DFT results

a fit to the RPA's screening (on r²SCAN's bands) predicts that RbScTe2 (R-3m) has an inverse screening length of 1.16 Å⁻¹.